Simulation summary

1. model native oxide of Cu: Cu2O(100), bridging OH coverage 5.6 per nm², reaction [C4H9O3P]H* + Ru(EtCp)2 → [C4H9O3P]Ru(EtCp)* + EtCpH (Ru(EtCp)2 = bis(ethylcyclopentadienyl)ruthenium) at a full inhibitor layer of butylphosphonic acid (bound by BuPO3H2 + OH* → PC4H10O3* + H2O; 5.6 per nm²), less one molecule per cell,, 1.43 nm² surface unit cell, gas-phase pressure of 10 Pa: transition-state theory on rev-vdW-DF2//r2SCAN+rVV10 (remark: not checked against measurements; from a constrained structure, not a true saddle; the final products' energy is unknown; the reference layer relaxed to a lower form; with estimated vibrations) log10 of the net rate per site in s⁻¹ at 150 °C, for this reaction in the absence of competing ones -55.7, log10 of the net rate per site in s⁻¹ at 250 °C, for this reaction in the absence of competing ones -45.1, log10 of the net rate per site in s⁻¹ at 350 °C, for this reaction in the absence of competing ones -37.9
2. a-HfO2 with an OH site density of 6.7 sites/nm², reaction HfCl4 → HfCl3* + Cl*, 1.19 nm² surface unit cell, gas-phase pressure of 10 Pa: transition-state theory on r2SCAN+rVV10 (remark: this method missed its lab check on sticking probabilities; one patch of a glass that a learned potential made; the product can fall back, so it assumes a further step that takes 1 s) log10 of the net rate per site in s⁻¹ at 150 °C, for this reaction in the absence of competing ones -2.4, log10 of the net rate per site in s⁻¹ at 250 °C, for this reaction in the absence of competing ones -1.9, log10 of the net rate per site in s⁻¹ at 350 °C, for this reaction in the absence of competing ones -1.6, log10 of the net rate per site in s⁻¹ at 450 °C, for this reaction in the absence of competing ones -1.3
3. clean Ru(0001) surface, reaction [C2H5O]* + Ru(chd)(CO)3 → [C2H5O]Ru(chd)(CO)2* + CO (Ru(chd)(CO)3 = tricarbonyl(1,3-cyclohexadiene)ruthenium) at a full inhibitor layer of ethanol (bound by EtOH → C2H5O* + ½ H2; 5.7 per nm²), less one molecule per cell,, 1.57 nm² surface unit cell, gas-phase pressure of 10 Pa: transition-state theory on r2SCAN+rVV10 (remark: not checked against measurements; a spectator ligand has slipped on or left its metal; from a constrained structure, not a true saddle; the top may be a constrained point on the way into the layer; with estimated vibrations) log10 of the net rate per site in s⁻¹ at 150 °C, for this reaction in the absence of competing ones -7.2, log10 of the net rate per site in s⁻¹ at 250 °C, for this reaction in the absence of competing ones -6.3, log10 of the net rate per site in s⁻¹ at 350 °C, for this reaction in the absence of competing ones -5.6
4. a-SiO2 with an OH site density of 4.1 sites/nm², reaction O-[C3H9Si]* + HfCp2Me2 → O-Hf(C5H5)2Me* + [C3H9Si]Me (HfCp2Me2 = bis(cyclopentadienyl)dimethylhafnium) at a full inhibitor layer of (dimethylamino)trimethylsilane (bound by SiMe3(NMe2) + H* → SiC3H9* + C2H7N; 2.8 per nm²), 1.45 nm² surface unit cell, gas-phase pressure of 10 Pa: transition-state theory on HSE06-D3(BJ)//r2SCAN+rVV10 (remark: not checked against measurements; a higher saddle may lie on the way; from a constrained structure, not a true saddle; one patch of a glass that a learned potential made; the slab has a lower form; with estimated vibrations) log10 of the net rate per site in s⁻¹ at 150 °C, for this reaction in the absence of competing ones -32.3, log10 of the net rate per site in s⁻¹ at 250 °C, for this reaction in the absence of competing ones -26.5, log10 of the net rate per site in s⁻¹ at 350 °C, for this reaction in the absence of competing ones -22.5
5. amorphous MoO3 with 4.1 OH/nm² (model of the native oxide on Mo), reaction O-H* + Ru(tmm)(CO)3 → O-Ru(CO)3(tmm·H)* (Ru(tmm)(CO)3 = tricarbonyl(trimethylenemethane)ruthenium) at a full inhibitor layer of (dimethylamino)trimethylsilane (bound by SiMe3(NMe2) + H* → SiC3H9* + C2H7N; 2.7 per nm²), less one molecule per cell,, 1.46 nm² surface unit cell, gas-phase pressure of 10 Pa: transition-state theory on rev-vdW-DF2//r2SCAN+rVV10 (remark: not checked against measurements; a structure isn't fully relaxed; from a constrained structure, not a true saddle; one patch of a glass that a learned potential made; the product can fall back, so it assumes a further step that takes 1 s; with estimated vibrations) log10 of the net rate per site in s⁻¹ at 150 °C, for this reaction in the absence of competing ones -5.6, log10 of the net rate per site in s⁻¹ at 250 °C, for this reaction in the absence of competing ones -7.1, log10 of the net rate per site in s⁻¹ at 350 °C, for this reaction in the absence of competing ones -8.1
6. a-Si3N4 with 4.3 NH2/nm² and 4.3 NH/nm², reaction [C5H7O2]* + HfCl4 → Cl* + [C5H7O2]HfCl3 at a full inhibitor layer of acetylacetone (enol) (bound by Hacac + NH2* → C5H7O2* + NH3; 3.4 per nm²), less one molecule per cell,, 1.16 nm² surface unit cell, gas-phase pressure of 10 Pa: transition-state theory on HSE06-D3(BJ)//r2SCAN+rVV10 (remark: not checked against measurements; an unconfirmed saddle; its edge-sharing tetrahedra may be unusually reactive; one patch of a glass that a learned potential made; the separated products may be too high; the slab has a lower form; with estimated vibrations) log10 of the net rate per site in s⁻¹ at 150 °C, for this reaction in the absence of competing ones -12.5, log10 of the net rate per site in s⁻¹ at 250 °C, for this reaction in the absence of competing ones -7.9, log10 of the net rate per site in s⁻¹ at 350 °C, for this reaction in the absence of competing ones -6.6
7. pristine (100) surface of TiN, reaction [CHO2]* + Ru(EtCp)2 → EtCp* + [CHO2]Ru(EtCp)* (Ru(EtCp)2 = bis(ethylcyclopentadienyl)ruthenium) at a full inhibitor layer of HCOOH (bound by HCOOH → CHO2* + ½ H2; 5.6 per nm²), 1.78 nm² surface unit cell, gas-phase pressure of 10 Pa: transition-state theory on optB88-vdW//r2SCAN+rVV10 (remark: not checked against measurements; from a constrained structure, not a true saddle; the final products' energy is unknown; with estimated vibrations) log10 of the net rate per site in s⁻¹ at 150 °C, for this reaction in the absence of competing ones -34.3, log10 of the net rate per site in s⁻¹ at 250 °C, for this reaction in the absence of competing ones -27.9, log10 of the net rate per site in s⁻¹ at 350 °C, for this reaction in the absence of competing ones -23.6
8. a-Al2O3 with an OH site density of 7.2 sites/nm², reaction MoCl5 → MoCl4* + Cl* at a full inhibitor layer of trichloro(propyl)silane (bound by Si(nPr)Cl3 + H* → SiC3H7Cl2* + HCl; 2.7 per nm²), less one molecule per cell,, 1.11 nm² surface unit cell, gas-phase pressure of 10 Pa: transition-state theory on rev-vdW-DF2//r2SCAN+rVV10 (remark: not checked against measurements; one patch of a glass that a learned potential made; the product can fall back, so it assumes a further step that takes 1 s; the slab has a lower form; with estimated vibrations) log10 of the net rate per site in s⁻¹ at 250 °C, for this reaction in the absence of competing ones -10.7, log10 of the net rate per site in s⁻¹ at 400 °C, for this reaction in the absence of competing ones -11.4, log10 of the net rate per site in s⁻¹ at 550 °C, for this reaction in the absence of competing ones -11.8
9. clean Mo(110) surface, reaction MoO2Cl2 → MoO2Cl* + Cl* at a full inhibitor layer of hexanethiol (bound by HexSH → C6H13* + S* + ½ H2; 2.6 per nm²), 1.54 nm² surface unit cell, gas-phase pressure of 10 Pa: transition-state theory on rev-vdW-DF2//r2SCAN+rVV10 (remark: not checked against measurements; a higher saddle may lie on the way; from a constrained structure, not a true saddle; the inhibitors move aside, over an unknown barrier; the product can fall back, so it assumes a further step that takes 1 s; with estimated vibrations) log10 of the net rate per site in s⁻¹ at 250 °C, for this reaction in the absence of competing ones 1.7, log10 of the net rate per site in s⁻¹ at 400 °C, for this reaction in the absence of competing ones 1.3, log10 of the net rate per site in s⁻¹ at 550 °C, for this reaction in the absence of competing ones -0.6
10. bare W(110), reaction Hf(OtBu)4 → C16H35HfO4* + H* (by C-H scission; Hf(OtBu)4 = tetrakis(tert-butoxo)hafnium) at a full inhibitor layer of acetylacetone (enol) (bound by Hacac → C5H7O2* + ½ H2; 2.7 per nm²), less one molecule per cell,, 1.48 nm² cell, gas at 10 Pa: transition-state theory on r2SCAN+rVV10 (remark: not checked against measurements; assumes that the H is carried off; with estimated vibrations) log10 of the net rate per site in s⁻¹ at 150 °C, for this reaction in the absence of competing ones 0.0, log10 of the net rate per site in s⁻¹ at 250 °C, for this reaction in the absence of competing ones -1.4, log10 of the net rate per site in s⁻¹ at 350 °C, for this reaction in the absence of competing ones -2.3
11. amorphous TiO2 with 4.1 OH per nm², reaction O-H* + Ru(dmbd)(CO)3 → O-Ru(CO)3(dmbd·H)* (Ru(dmbd)(CO)3 = tricarbonyl(2,3-dimethylbutadiene)ruthenium), 1.46 nm² cell, gas at 10 Pa: transition-state theory on optB88-vdW//r2SCAN+rVV10 (remark: r2SCAN+rVV10 missed its lab check on sticking probabilities; a lower path may exist; one patch of a glass that a learned potential made; the product can fall back, so it assumes a further step that takes 1 s) log10 of the net rate per site in s⁻¹ at 150 °C, for this reaction in the absence of competing ones -5.9, log10 of the net rate per site in s⁻¹ at 250 °C, for this reaction in the absence of competing ones -7.7, log10 of the net rate per site in s⁻¹ at 350 °C, for this reaction in the absence of competing ones -8.9, log10 of the net rate per site in s⁻¹ at 450 °C, for this reaction in the absence of competing ones -9.7
12. bare Cu(111), reaction [C2H3O2]* + Hf(NO3)4 → NO3* + [C2H3O2]Hf(NO3)3* at a full inhibitor layer of acetic acid (bound by AcOH → C2H3O2* + ½ H2; 6.7 per nm²), less one molecule per cell,, 1.48 nm² cell, gas at 10 Pa: transition-state theory on r2SCAN+rVV10 (remark: not checked against measurements; from a constrained structure, not a true saddle; the product can fall back, so it assumes a further step that takes 1 s; the top may be a constrained point on the way into the layer; with estimated vibrations) log10 of the net rate per site in s⁻¹ at 150 °C, for this reaction in the absence of competing ones 3.3, log10 of the net rate per site in s⁻¹ at 250 °C, for this reaction in the absence of competing ones 0.0, log10 of the net rate per site in s⁻¹ at 350 °C, for this reaction in the absence of competing ones -2.2
13. 2×1 reconstruction of the Si0.5Ge0.5 (100) surface terminated with one hydrogen per dimerized atom, reaction Ge-H* + SiH2Cl2 → Ge-Cl* + SiH3Cl, 1.22 nm² surface unit cell, gas-phase pressure of 10 Pa: transition-state theory on ωB97M-V//r2SCAN+rVV10 (remark: r2SCAN+rVV10 missed its lab check on sticking probabilities; one random arrangement of the alloy) log10 of the net rate per site in s⁻¹ at 150 °C, for this reaction in the absence of competing ones -13.9, log10 of the net rate per site in s⁻¹ at 250 °C, for this reaction in the absence of competing ones -11.1, log10 of the net rate per site in s⁻¹ at 350 °C, for this reaction in the absence of competing ones -9.2, log10 of the net rate per site in s⁻¹ at 450 °C, for this reaction in the absence of competing ones -7.8